When an O atom (bonded to 2 In, 1 Ga and 1 Zn; 3.31 Å from the defect) at an O vacancy (charge +2; the missing O was bonded to 1 In, 1 Ga and 1 Zn; nearest metals Zn at 2.0 Å, Ga at 2.3 Å, In at 2.5 Å, Ga at 3.1 Å and Ga at 3.3 Å) in InGaZnO4 in the amorphous state is calculated with r2SCAN meta-GGA (remark: not checked against measurements; a learned potential made the glass; without the cell's charged background, about 0.2 eV higher per unit of positive charge; with the core hole its sign may differ), the initial-state O 1s binding-energy shift (relative to its element's mean in the defect-free film) is 0.41 eV and the initial-state O 1s binding-energy shift (relative to the same atom without the defect) is 0.04 eV. When an O atom (bonded to 3 In; 2.98 Å from the defect) at an O vacancy (charge 0; the missing O was bonded to 2 In and 1 Ga; nearest metals Ga at 1.6 Å, In at 1.8 Å, In at 1.9 Å, In at 3.1 Å and Ga at 3.3 Å) in amorphous oxide with a metal composition of In:Ga:Zn = 4:2:3 is calculated with r2SCAN meta-GGA (remark: not checked against measurements; a learned potential made the glass; with the core hole its sign may differ), the initial-state O 1s binding-energy shift (relative to its element's mean in the defect-free film) is -0.30 eV and the initial-state O 1s binding-energy shift (relative to the same atom without the defect) is 0.07 eV.